Calculated properties

We ran PBE on a (10-10)-oriented CrFeTe<sub>2</sub> surface (P-3m1) (film thickness 10.4 Å) and found that its density of states within about 0.2 eV of the Fermi energy is 0.916 states/eV per atom, its spin polarization ratio near the Fermi energy is -4.98 % and its largest local magnetic moment (spin contribution) is 3.284 Bohr magnetons.
Experimentally, bulk TiN (rock-salt (B1), Fm-3m) has a band gap of 0 eV (a metal, no gap). We ran WC on a (001)-oriented rock-salt TiN surface (film thickness 4.2 Å) and found that its calculated energy band gap is 0.00 eV.
We ran PBEsol on a (11-20)-oriented AgCuAl surface (P3m1) (film thickness 5.6 Å) and found that its mean nearest-neighbor separation is 2.495 Å, its distance between the top and bottom atomic planes of the slab is 4.213 Å and its minimum atomic pair distance r<sub>min</sub> is 2.409 Å.
We ran PBE+D3(BJ) on a freestanding sheet of Ga<sub>3</sub>SeS<sub>2</sub> (C2/m) (1-layer) and found that its calculated minimum vertical band gap is 2.327 eV.